Computed values

At the DFT (PBEsol) level, cubic CuNiH3 (space group Pm-3m, #221) shows a formation energy of 0.12 eV/atom.